Simulation summary

Bi2Sb2Te3 (R-3m) / r²SCAN / ΔHf -0.09 eV/atom